Simulation summary

formula	method	remark	result
Pd (111) on a LaRh (010) substrate, lattice match 2	r2SCAN+rVV10	-	ideal work of separation (W_sep) 3.07 J m⁻²; shortest distance across the interface 2.58 Å; contact potential difference 2.46 eV
GaAs (100)/WGe2 interface	r2SCAN with HSE06 band edges	this method failed a lab check: a barrier's change between two contacts on one III–V crystal; this method failed a lab check: a barrier's change between two nitrides or other such compounds on Si or Ge	n-type SBH 0.648 eV; p-type SBH 0.578 eV
Hf3Te2 (001) on an AcH2 (111) substrate	r2SCAN+rVV10	-	ideal work of separation (W_sep) 0.993 J m⁻²; shortest distance across the interface 3.03 Å; contact potential difference 1.75 eV
Cr2AlC (0001) on a Si2CN4 (100) substrate	r2SCAN+rVV10	-	shortest distance across the interface 1.99 Å; dipole potential step across the interface -0.0771 eV
Sc2O3 (100)/Si2CN4 (100)	r2SCAN+rVV10 with HSE06 band edges	-	VBO (film − the substrate) -0.914 eV; CBO (film − the substrate) -0.997 eV
cubic ZrO2 (111)/GeSb2Te4 (0001)	r2SCAN+rVV10 with HSE06 band edges	-	VBO (film − the substrate) -2.92 eV; CBO (film − the substrate) 1.84 eV
Zn2V2O7 (110)/BaMoO4 (101)	r2SCAN+rVV10 with HSE06 band edges	-	VBO (film − the substrate) 0.0997 eV; CBO (film − the substrate) -1.97 eV
I4/m Hf5Te4(110) on P-6m2 InSe(0001)	r2SCAN+rVV10	this method failed a lab check: work of separation	ideal work of separation (W_sep) 0.488 J m⁻²
Al (100) on a TiB2 (10-12) substrate, lattice match 3	r2SCAN+rVV10	-	ideal work of separation (W_sep) 3.02 J m⁻²; shortest distance across the interface 2.21 Å; contact potential difference 0.968 eV
monolayer InSe on Au(110)	r2SCAN+rVV10	-	unrelaxed W_sep 0.660 J m⁻²; interlayer distance 2.47 Å; contact work function 5.00 eV; E_vac(with sheet) − E_vac(without sheet) -0.587 eV
YNiBi (110) contacted by PtSi (101)	r2SCAN+rVV10 with HSE06 band edges	this method failed a lab check: a barrier's change between two metals on one substrate	n-type SBH 0.123 eV; p-type SBH 0.0966 eV
Ti2AlC (0001) on a TlAlF4 (001) substrate	r2SCAN+rVV10	this method failed a lab check: work of separation	ideal work of separation (W_sep) 0.520 J m⁻²
amorphous Ta0.7Sc0.3O1.6N0.4 on GaN	dielectric-dependent PBE0	a learned potential made the glass	computed band-gap energy of the gate insulator 4.54 eV
Nb (110)/Ca-ended CaZrO3 (010) interface	r2SCAN+rVV10 with HSE06 band edges	-	n-type SBH 1.07 eV
CdI2 on PtTe2	HSE06 with r2SCAN's spin-orbit shift	-	computed band gap of the bottom layer 0.646 eV; computed band gap of the top layer 3.12 eV
LaZn (110) on a CdZnTe2 (100) [zincblende (110)] substrate, lattice match 3	r2SCAN+rVV10	this method failed a lab check: work of separation	ideal work of separation (W_sep) 1.27 J m⁻²